formula  space group  system  functional  result
Rb16Hg7CrF32  P4/mmm  -  r2SCAN0  volume per atom 20.0 Å³/atom
hexagonal B1 La1 Ni4  P6/mmm, hexagonal  (20-21) slab, NM calculation  r2SCAN+rVV10  surface energy 2.10 J/m^2
rhombohedral ordered Ga0.5Al0.5Sb  R3m, rhombohedral  -  HSEsol  E_f -0.24 eV/atom
tetragonal Bi1 Ga2 Se4  P4/nnc, tetragonal  -  r2SCAN+rVV10  K0 26 GPa
Ruddlesden-Popper Sr2TiO4  -  neutral Ti vacancy  DFT-r2SCAN  vacancy-induced change in total magnetic moment 0.00 μ_B
orthorhombic Hf1 Ir2  Cmmm, orthorhombic  elements: metals  DFT-PBEsol  formation energy E_f of the most favorable swap defect between two different elements 2.09 eV
hexagonal Co12 P7 Ti2  P-6, hexagonal  -  DFT-r2SCAN  crystal elongation from the Wulff construction 1.02; flatness of the minimum-surface-energy crystal shape 1; area-averaged γ of the equilibrium crystal shape (ECS) 2.00 J/m^2; energy of formation of a 5 nm nanocrystal -0.480 eV/atom; particle sphericity from the Wulff construction 0.95
orthorhombic Na1 O4 Sc1 Sn1  Pmc2_1, orthorhombic  -  r2SCAN+rVV10  electron effective mass m* 0.42 m_0
monoclinic Ca1 Ge1 O5 Sn1  C2/c, monoclinic  -  DFT-r2SCAN  ρ 5.03 g cm⁻³; decomposition energy (negative if stable) -16 meV/atom; crystal binding energy relative to isolated atoms 5.23 eV/atom
tetragonal Pt1 Si1 Zr4  P4/mcc, tetragonal  -  DFT-r2SCAN  ρ 8.17 g cm⁻³; decomposition energy (negative if stable) 32 meV/atom; crystal binding energy relative to isolated atoms 6.30 eV/atom; density of states at the Fermi energy 0.90 per eV per atom
monoclinic Si4 Y2 Zr3  P2_1/c, monoclinic  -  r2SCAN+rVV10  K0 117 GPa
triclinic K2 Sn1 Te3  P-1, triclinic  -  DFT-HSE06  E_f -0.78 eV/atom
Cs12Pb11SiBr24Cl12  P1  -  DFT-r2SCAN  ρ 4.60 g cm⁻³; decomposition energy (negative if stable) 35 meV/atom; crystal binding energy relative to isolated atoms 3.07 eV/atom
monoclinic Ba1 F5 Sc1  C2/c, monoclinic  -  DD-r2SCANH with spin-orbit coupling  computed E_gap 11.32 eV
orthorhombic O4 Pb1 U1  Pbcm, orthorhombic  -  DFT-HSE06  magnetic moment 0.00 μB/atom
monoclinic Al2 Mg3 N4  C2/c, monoclinic  -  r2SCANh  magnetic moment 0.00 μB/atom